According to r²SCAN+U+rVV10, RbTlCuBr$_{4}$ in P2$_{1}$ has a Rb 4p electron count per atom (filled states) of 6.0, a barycentre of the filled part of the Rb 4p band referenced to the valence band edge E$_{v}$ of -9.45 eV, a Tl 6s electron count per atom (filled states) of 2.0, a barycentre of the filled part of the Tl 6s band referenced to the valence band edge E$_{v}$ of -3.49 eV, a Tl 6p electron count per atom (filled states) of 0.8 and a Cu 3d electron count per atom (filled states) of 9.5. At the r2SCAN level, Ti$_{6}$CN$_{3}$ in P2$_{1}$/m shows a ⟨ε$_{2}$^inter⟩ (800–2500 nm) of 37.